Compound  Symmetry  Case  Functional  Net magnetic moment [μB/atom]
VZrS2Se2  P-3m1  -  LDA  0.1
Sr2UCu2S5  C2/m  -  optPBE-vdW  0.2
tetragonal CoInRhTi  I-4m2  -  HSE06  0.0
monoclinic Au5Mo  P2/m  biaxially strained by -1.6% in the (001) plane  r2SCAN  0.0